formula & symmetry & method & lattice constant a [Å] & lattice constant c [Å] & density [g/cm³] & mean distance to the nearest neighbour [Å] & shortest distance between two atoms [Å] \\
\hline
ZrAgAl & #194 & r2SCAN & 4.536 & 6.272 & 6.718 & 2.763 & 2.619 \\